vacancy-compensated La-doped HfO2 (monoclinic, P21/c) with 6.25% La on cation sites and 1.56% vacancies on O sites, polar-phase (001) in-plane lattice, ε∥ = -3%, this phase in its lowest-energy epitaxial orientation, single quasirandom Hf30La2O63 supercell / DFT (LDA) (remark: not checked against measurements) / total energy relative to the ferroelectric orthorhombic (Pca2_1) film: -9.9 meV per formula unit